| Compound | Space group | Theory | Result |
|---|---|---|---|
| orthorhombic AgInSn | Ima2 | HSE06 | calculated band gap 0.00 eV |
| tetragonal LiCaAs | P4/nmm | r²SCAN | volume 28.4 Å³ per atom |